Simulation summary

Formula & Space group & Case & Functional & Remark & Isotropic ⁶⁹Ga hyperfine coupling a [MHz] & Axial ⁶⁹Ga hyperfine coupling b (A∥ = a + 2b) [MHz] \\
\hline
wurtzite GaN & P63mc & Sn on Ga's site next to a vacancy of Ga, charge -1, spin 1/2, about C1 symmetry, nucleus: Ga with 4 N at 1.92 to 1.95 Å, 1.93 Å from the atom with the most spin & DD-PBE0 on HSE06 geometries & the isotropic part lacks core polarization & -93.0 & 3.13 \\